First-principles data

Within r²SCAN+U, NiFe2F8 (C2) is found to have a volume of 13.8 Å³/atom. Within r2SCAN, Ba2SnMo2N4 (P-1) is found to have a volume of 23.6 Å³/atom.